Calculated properties

When a vacancy of O in HfZrO4 (space group Pc) (polar orthorhombic phase, Hf and Zr in alternate (001) planes, charge -1, spin 1/2, on the O site with 2 Hf and 2 Zr at a mean 2.19 Å, about C1 symmetry, nucleus: Hf with 7 O at 2.04 to 2.23 Å, 3.93 Å from the atom with the most spin) is calculated with PBEsol on HSE06 geometries, the atomic spin population (Voronoi partitioning) is 0.004 electrons. When Mg4 P6 Rh7 (space group No. 229) (geometry optimized at the r²SCAN level) is calculated with r2SCAN + SOC + Boltzmann transport with a constant relaxation time (remark: the same calculation in r2SCAN missed its lab check on Hall coefficients for a constant mean free path), the ordinary low-field Hall coefficient R<sub>H</sub> at 295 K (negative for electrons) is 12.4 ×10⁻¹⁰ m³/C. We ran rev-vdW-DF2 on Ru(acac)3 adsorbed on Ru(0001) precovered with 5.0 O per nm² (1.59 nm² cell, acac: acetylacetonate) and found that its largest C-O bond length inside the adsorbate is 1.42 Å. When wurtzite BeO alloyed with Mg at 41.7% of the cation sites (zero stress, one Be<sub>28</sub>Mg<sub>20</sub>O<sub>48</sub> special quasirandom structure (SQS)) is calculated with GGA-PBEsol (remark: not checked against measurements), the v<sub>L</sub> along c at constant D is 9.29 km s⁻¹. When the reaction Ni(CH2CHCH2)(Cp)* → Ni(cyclo[CCHCHCHCH])(CH2CHCH2)* + H* on Ni-terminated δ-Ni2Si(100) (axes b < a < c) is calculated with harmonic transition-state theory on r2SCAN+rVV10//rev-vdW-DF2 (remark: the same calculation in rev-vdW-DF2 missed its lab check on barriers; close to its periodic image, so may depend on the cell's size; the barrier may be too low, as DFT didn't follow the whole path), the log10 of the forward rate constant in s⁻¹ at 200 °C is -0.2, the log10 of the forward rate constant in s⁻¹ at 300 °C is 2.2, the log10 of the forward rate constant in s⁻¹ at 400 °C is 3.9, the log10 of the reverse reaction rate per site in s⁻¹ at unit coverages and 300 °C is 1.8 and the common logarithm of the reaction probability per molecule striking the surface from the gas at 300 °C is 0.0. When the gas-phase reaction TaF5 → TaF4 + F is calculated with ωB97M-V//PBE0-D3(BJ), the DH_298 (bond dissociation enthalpy) is 573.6 kJ/mol, the Gibbs free energy of reaction at 298 K and 1 bar is 529 kJ/mol, the Gibbs free energy of reaction at 500 K and 1 bar is 498 kJ/mol and the Gibbs free energy of reaction at 700 K and 1 bar is 467 kJ/mol. We ran LC-ωPBE-D3(BJ)/SMD//B3LYP-D4 with no outer waters on the complexation equilibrium [Sr(H<sub>2</sub>O)<sub>9</sub>]²⁺ + C<sub>4</sub>H<sub>4</sub>O<sub>6</sub>²⁻ ⇌ [Sr(C<sub>4</sub>H<sub>4</sub>O<sub>6</sub>)(H<sub>2</sub>O)<sub>7</sub>] + 2 H<sub>2</sub>O in water (ligand, in any protonation state: L-tartrate) (remark: the same calculation in ωB97M-V/SMD missed its lab check; the method's mean absolute error on like measurements is 8.8 log units) and found that its log10 of the association constant at 25 °C is 2.5. When W at the Σ3 (112)[1-10] symmetric tilt grain boundary (coherent twin) in bcc Mo (substitutional at Mo site, 8.22 solute atoms/nm²) is calculated with PBEsol + Landauer transport (remark: the same calculation in r2SCAN missed its lab check on pure metals' clean boundaries; the solute hardly binds there; the solute's site lies off the boundary plane; may not be converged), the segregation-induced change in GB specific resistance is 0.039 fΩ m², the resistance–area product (RA) is 0.687 fΩ m², the average electron reflection coefficient is 46.0 % and the Landauer conductance divided by cross-sectional area is 0.6694 ×10¹⁵ S/m². When the (H<sub>i</sub> + V<sub>O</sub>) complex in wurtzite ZnO (space group No. 186) (spin-polarized, total moment 1 μB at charge state +2 and 0 μB at charge state +1, not the lowest-energy structure but a metastable one at charge state +1) is calculated with r²SCAN (remark: one charge is never the lowest (negative U); the pair isn't bound at some charges; one charge would lose its carrier to a band; such barriers missed their lab check, and real ones can be far lower), the electron capture barrier E<sub>b</sub> (classical, CCD, initial charge state q = +2) is 0.04 eV and the hole capture barrier E<sub>b</sub> (classical, CCD, initial charge state q = +1) is 0.28 eV. We ran r²SCAN on sphalerite-type AlN with B occupying 16.7% of the cation sublattice (zero stress, one Al<sub>40</sub>B<sub>8</sub>N<sub>48</sub> special quasirandom structure (SQS)) (remark: not checked against measurements) and found that its a-axis lattice constant is 4.251 Å. When intact adsorbed thiophene on amorphous Al<sub>2</sub>O<sub>3</sub> bearing 7.2 OH groups per square nanometer (surface coverage 0.90 nm⁻²) is calculated with r2SCAN on r2SCAN+rVV10 geometries (remark: one small patch, and a learned potential made the glass; the surface is metastable, as it has a lower form; a bond of the surface opens), the change in vacuum level on adsorption (after minus before) is -0.01 eV. We ran ωB97M(2)//PBE0-D3(BJ) on the gas-phase reaction SeH(NCO) → Se + HNCO (remark: not checked against measurements; the products need a change of spin) and found that its enthalpy of activation, ΔH‡, at T = 298 K for one step is 177.9 kJ/mol. We ran r2SCAN on HSE06 geometries on V<sub>As</sub> in zinc-blende GaAs (space group No. 216) (charge +2, spin 1/2, about C3v symmetry, nucleus: Ga with 4 As at 2.45 to 2.48 Å, 3.82 Å from the atom with the most spin, mean of 3 alike) (remark: this charge is never the stable one) and found that its atomic spin population (Voronoi partitioning) is 0.007 electrons. When AlH<sub>2</sub> adsorbed on the Al-terminated Al<sub>3</sub>Ti(110) surface is calculated with rev-vdW-DF2 (remark: this method missed its lab check), the formation energy referenced to solid aluminum and H<sub>2</sub> gas is -0.35 eV. We ran scalar-relativistic CCSD(T) on an isolated neutral Cd–Cd atom pair (lowest-energy state found, zero impact parameter, as a function of c.m. collision energy) (remark: not checked against measurements) and found that its distance of closest approach at 1 eV is 2.401 Å, its distance of closest approach at 3 eV is 2.110 Å, its distance of closest approach at 10 eV is 1.800 Å, its distance of closest approach at 30 eV is 1.528 Å and its distance of closest approach at 100 eV is 1.237 Å. We ran ωB97M-V//ωB97X-D3(BJ) on the dissociation of gaseous CdBr into Cd and Br atoms (remark: not checked against measurements) and found that its bond strength (BDE, 0 K) is 1.49 eV.